{"formula": "B2 NiMn", "case": "-0.5% biaxial strain parallel to (001)", "xc": "MEAM (force field)", "strain-induced change in total energy [meV atom⁻¹]": -0.868, "average in-plane normal stress (+ tensile, − compressive) [GPa]": 2.704}
{"formula": "monoclinic Ag1 Cu1 O3 P1", "sg": "Pc", "xc": "r²SCAN", "lowest zone-center optical phonon frequency (negative if imaginary) [cm⁻¹]": 27.87}
{"formula": "rhombohedral Al2 Ga3 In1 N6", "sg": "R3", "xc": "HSE06@PBE", "calculated VBM–CBM gap [eV]": 3.21}
{"formula": "Pd4InSn2Sb", "sg": "I4/mmm", "xc": "HSE06", "E_f [eV atom⁻¹]": -0.36}
{"formula": "tetragonal Cu1 Mo2 Ti3", "sg": "P4/mmm", "xc": "PET-OMat-S (machine-learned potential)", "E_f [eV atom⁻¹]": -0.10}
{"formula": "monoclinic Al1 Ca2 O6 Rh1", "sg": "C2/m", "xc": "HSEsol", "total magnetic moment per atom [μ_B/atom]": 0.20}
{"formula": "monoclinic Ba2 Pb1 Sr1 Te4", "sg": "P2/m", "xc": "r²SCAN", "E_f [eV atom⁻¹]": -1.68}
{"formula": "monoclinic Ca2 Sr1 Te4 Y1", "sg": "P2/m", "xc": "MACE-MPA-0 (machine-learned potential)", "lowest zone-center optical phonon frequency (negative if imaginary) [cm⁻¹]": 55.76}